DFT results

## NiAl (110) (Pm-3m)/Ti3AlN (110) (Pm-3m) stack
r2SCAN+rVV10 results
W_sep: 3.88 J/m2
shortest nearest-neighbour distance across the interface: 2.35 angstrom
work function of the film minus that of the substrate: 1.45 eV

## PtIn2 (110) (Fm-3m)/CuSe2 (010) (Pnnm) stack
r2SCAN+rVV10 results
W_sep: 1.20 J/m2
shortest nearest-neighbour distance across the interface: 2.43 angstrom
work function of the film minus that of the substrate: -0.718 eV

## Pt (111) on top of ZrO2 (111) (baddeleyite type)
r2SCAN+rVV10 results
remark: this method failed a lab check: a work of adhesion's change between two substrates
W_sep: 1.22 J/m2
adhesion work (no more than twice the surface energy of the metal): 1.22 J/m2
angle of contact: 115 °

## I-4 ZnGa2Te4(100) on F-43m CdS(100)
r2SCAN+rVV10 results
W_sep: 1.50 J/m2
shortest nearest-neighbour distance across the interface: 2.25 angstrom
interfacial dipole: -0.791 eV

## Pbcn CaNb2O6(100) on I-42m Zr3GeO8(101)
r2SCAN+rVV10 results
W_sep: 1.95 J/m2
shortest nearest-neighbour distance across the interface: 2.14 angstrom
interfacial dipole: -2.71 eV

## Rh (001) on top of rock salt-structured CaO (001)
r2SCAN+rVV10 results
remark: this method failed a lab check: a work of adhesion's change between two substrates
W_sep: 1.18 J/m2
adhesion work (no more than twice the surface energy of the metal): 1.18 J/m2
angle of contact: 128 °

## Pbca HfO2(010) on Pcca BiGaO3(100), fit 3
r2SCAN+rVV10 results
W_sep: 2.61 J/m2
shortest nearest-neighbour distance across the interface: 1.88 angstrom
interfacial dipole: 0.447 eV

## CuPd (110) on top of rock salt-structured TiN (001)
r2SCAN+rVV10 results
W_sep: 2.46 J/m2
adhesion work (no more than twice the surface energy of the metal): 2.46 J/m2
angle of contact: 74.9 °
interlayer distance at the interface: 2.23 angstrom

## SrO (100) (Fm-3m)/KF (100) (Fm-3m) stack, fit 2
r2SCAN+rVV10 results
W_sep: 0.265 J/m2
shortest nearest-neighbour distance across the interface: 2.89 angstrom
interfacial dipole: 0.866 eV

## Im-3m K(110) on I4/mcm CuAl2(110), fit 4
r2SCAN+rVV10 results
W_sep: 1.12 J/m2
shortest nearest-neighbour distance across the interface: 3.63 angstrom
work function of the film minus that of the substrate: -2.11 eV

## HfO2 (110) (Fm-3m)/Bi12SiO20 (110) (I23) stack
r2SCAN+rVV10 results
W_sep: 1.69 J/m2
shortest nearest-neighbour distance across the interface: 2.06 angstrom
interfacial dipole: -0.317 eV

## Mo (100) (Im-3m)/Ba3V2O8 (01-12) (R-3m) stack
r2SCAN+rVV10 results
remark: this method failed a lab check: work of separation
W_sep: 1.31 J/m2

## P63/mmc MoS2(0001) on Pm-3m K3OI(100)
r2SCAN+rVV10 results
W_sep: 0.489 J/m2
shortest nearest-neighbour distance across the interface: 3.21 angstrom
interfacial dipole: 2.00 eV

## MoB2 (10-14) (R-3m)/TiSi2 (111) (Fddd) stack
r2SCAN+rVV10 results
W_sep: 2.73 J/m2
shortest nearest-neighbour distance across the interface: 2.02 angstrom
work function of the film minus that of the substrate: 0.333 eV

## P6/mmm SrAg5(11-21) on P6/mmm BaAg5(11-21)
r2SCAN+rVV10 results
W_sep: 1.91 J/m2
shortest nearest-neighbour distance across the interface: 2.80 angstrom
work function of the film minus that of the substrate: 0.304 eV

## LiNbO2 (0001) (P6_3/mmc)/Ba2HfS4 (001) (I4/mmm) stack
r2SCAN+rVV10 results
W_sep: 0.854 J/m2
shortest nearest-neighbour distance across the interface: 2.21 angstrom
interfacial dipole: -1.09 eV

## P-3m1 Ti2O(01-11) on P41212 MgAs4(103)
r2SCAN+rVV10 results
remark: this method failed a lab check: work of separation
W_sep: 2.32 J/m2

## Ir (111) on top of orthorhombic perovskite-structured LaScO3 (100)
r2SCAN+rVV10 results
remark: this method failed a lab check: a work of adhesion's change between two substrates
W_sep: 1.65 J/m2
adhesion work (no more than twice the surface energy of the metal): 1.65 J/m2
angle of contact: 116 °

## Pt (110) (Fm-3m)/LaMg3 (110) (Fm-3m) stack, fit 3
r2SCAN+rVV10 results
W_sep: 4.45 J/m2
shortest nearest-neighbour distance across the interface: 2.49 angstrom
work function of the film minus that of the substrate: 1.85 eV

## Fm-3m SnTe(110) on I-42d CuGaS2(110)
r2SCAN+rVV10 results
W_sep: 0.492 J/m2
shortest nearest-neighbour distance across the interface: 2.67 angstrom
interfacial dipole: -0.623 eV

## W (110) (Im-3m)/NbSe2 (0001) (P6_3/mmc) stack
r2SCAN+rVV10 results
W_sep: 2.10 J/m2
shortest nearest-neighbour distance across the interface: 2.55 angstrom
work function of the film minus that of the substrate: -0.793 eV

## P21/c XeF4(10-2) on P42/mnm SnO2(100)
r2SCAN+rVV10 results
W_sep: 1.04 J/m2
shortest nearest-neighbour distance across the interface: 1.93 angstrom
interfacial dipole: 0.198 eV

## Au (111) on top of calcite-structured CaCO3 (10−14)
r2SCAN+rVV10 results
remark: this method failed a lab check: a work of adhesion's change between two substrates
W_sep: 0.520 J/m2
adhesion work (no more than twice the surface energy of the metal): 0.516 J/m2
angle of contact: 125 °

## Fm-3m KCl(100) on P-3m1 CaMg2Sb2(10-11)
r2SCAN+rVV10 results
W_sep: 0.405 J/m2
shortest nearest-neighbour distance across the interface: 2.52 angstrom
interfacial dipole: -1.54 eV